r²SCAN+SOC gives Ga5NAs4 (I-4) a volume of 19.9 Å³/atom.
HSE06 gives Ta4TiN5 (P-6m2) a volume of 10.5 Å³/atom.